Cd₃ZnS₃Se (space group R3m), +2.4% biaxial strain in the (10-10) plane
functional: PBE
calculated bandgap: 0.82 eV